First-principles data

monoclinic KSr2Be2BC6O18 (C2) by r²SCAN -> magnetic moment 0.00 μB/atom
tetragonal MgLa2S4 (I-42d) by r²SCAN+rVV10 -> magnetic moment 0.00 μB/atom
NiN2O2F4 (P21/c) by r²SCAN+rVV10 -> volume 11.3 Å³/atom
tetragonal PtCuS2 (P4_2/mmc) by r²SCAN+rVV10 -> magnetic moment 0.00 μB/atom
hexagonal GaNi6Co (P-6m2) by GGA-PBEsol -> density 9.34 g/cm³, energy above competing phases 20 meV/atom, states at Fermi level 1.17 per eV per atom
Sn2C (P3m1) by r²SCAN -> density 4.89 g/cm³, energy above competing phases 50 meV/atom, cohesive energy 4.66 eV/atom, states at Fermi level 0.07 per eV per atom
orthorhombic TiAlSe3 (Cmc2_1) by r²SCAN+rVV10 (remark: the magnetic order is undecided) -> magnetic moment 0.20 μB/atom
trigonal Sn2Co2Ge (P-3m1) by r²SCAN -> volume 16.1 Å³/atom
orthorhombic In2Ba (Imma) by r²SCAN -> volume 32.6 Å³/atom
tetragonal Os2Fe2LaSr2NaO12 (P4/mmm) by r²SCAN+U -> formation energy -2.20 eV/atom
orthorhombic CdTl2Se2 (Ibam) by HSE06+D3 -> formation energy -0.43 eV/atom
(100)-oriented cubic Ti2O3 surface (Im-3m) by r²SCAN -> surface energy 0.78 J/m2
(001)-oriented tetragonal CoY2N2 surface (I4/mmm) by GGA-PBEsol -> work function 2.42 eV
monoclinic HfGaN (Pm) by r²SCAN -> volume 14.0 Å³/atom
Mg9V16O25 (C2/m), (100) surface by r²SCAN+U -> ionization potential 2.04 eV
Sc2SnSe5 (C2/m) by r²SCAN+rVV10 -> formation energy -1.34 eV/atom